Crystal, Space group, System, Method, Remark, Result
Li4NI, P4/nmm, -, LDA, doubtful: the gap is so narrow that the bands may be inverted, electron effective mass 0.31 mₑ
BeCdSn2SbAs3, Cm, -2.4% biaxial strain in the (001) plane, SevenNet-0 (machine-learned potential), -, E_strained − E_unstrained 5.165 meV atom⁻¹; mean in-plane normal stress in the tension-positive convention -1.274 GPa
trigonal beryllium cadmium zinc telluride Be4CdZn3Te8, No. 156, -, r2SCAN, -, electron effective mass 0.36 mₑ
trigonal CuAcTeO6, No. 149, "[11-20], [0001] shear strain component = +3.6%", MACE-MPA-0 (machine-learned potential), without LO-TO splitting, maximum zone-center phonon frequency (no LO-TO splitting) 649 cm^-1
cubic Ti-Ta-Mn-Pt compound TiTaMnPt, No. 216, -, HSE06, -, E_f -0.05 eV atom⁻¹
BaMgPt2Zn, I-4m2, -, TM, -, E_f -0.55 eV atom⁻¹
trigonal Zn3MgSe2Te2, No. 156, pressure: 4 GPa, HSE06, -, lowest Γ-point phonon frequency excluding acoustic modes (imaginary reported as negative) 25.20 cm^-1
orthorhombic B3NP2, No. 44, -, GFN1-xTB (tight binding), -, hole effective mass (harmonic mean over directions) 0.318 mₑ; Hill-averaged shear modulus GH 169.3 GPa; modulus of elasticity (Hill average) 399.4 GPa; Poisson's ratio (Voigt–Reuss–Hill average) 0.180; Vickers hardness HV from an empirical formula 25.56 GPa
Sc2SnAs, R-3m, -, r2SCAN, -, average DOS within approximately ±0.2 eV of the Fermi level 0.343 states/eV per atom; average Fermi velocity 5.403 10⁵ m/s
tetragonal Fe-Cu-Ga compound FeCu2Ga4, No. 139, -, r2SCAN+rVV10, "doubtful: a missing or small moment may come from starting with too little spin, or none", volume per atom 13.7 Å^3/atom
tetragonal W-Rh compound W4Rh, No. 139, -, PBEsol, -, in-plane ρ0 × λ (⊥ c) 6.512 10⁻¹⁶ Ω m²; product of resistivity and electron mean free path along the c direction 9.880 10⁻¹⁶ Ω m²; Poisson's ratio (Voigt–Reuss–Hill average) 0.380; longitudinal sound velocity vl (polycrystalline) 4.756 km s⁻¹; isotropic aggregate VS 2.090 km s⁻¹; Debye temperature ΘD from the average sound velocity 282.4 K
cubic barium hafnium tantalum oxide Ba2HfTaO6, No. 225, -, r2SCAN, -, average DOS within approximately ±0.2 eV of the Fermi level 0.204 states/eV per atom; Hill-averaged shear modulus GH 98.93 GPa; modulus of elasticity (Hill average) 252.0 GPa; elastic constant C11 357.0 GPa; elastic constant C12 100.1 GPa; elastic constant C44 82.99 GPa
tetragonal Be2SSe, No. 115, +2% biaxial strain parallel to (100), vdW-DF3-opt2, -, E_strained − E_unstrained 7.006 meV atom⁻¹; mean in-plane normal stress in the tension-positive convention 3.740 GPa
Cu2O, Pn-3m, +2.25% uniaxial strain along [111], r2SCAN, -, E_strained − E_unstrained 0.357 meV atom⁻¹; uniaxial stress (tension positive) 0.395 GPa
cubic lithium silver telluride LiAgTe, No. 216, -, LDA, without LO-TO splitting, maximum zone-center phonon frequency (no LO-TO splitting) 220 cm^-1
tetragonal CdSiN2, No. 122, pressure: 2 GPa, r2SCAN, without LO-TO splitting, maximum zone-center phonon frequency (no LO-TO splitting) 933 cm^-1